Formula & Symmetry & Functional & Heat of formation [eV per atom] \\
\hline
Cd2MgHg3Zn2S8 & C2 & PBEsol & -0.59 \\